compound, case, functional, remark, ¹¹⁵In quadrupolar coupling constant C_Q [MHz]
a-InGaZnO4 cooled at a rate of 3 × 10¹² K/s, "In atom (bonded to 6 O at 2.11 to 2.39 Å), melt-quench model no. 7, without defects", LAK on r²SCAN geometries, "such values missed their lab check, which had only other elements; a learned potential made the glass", 243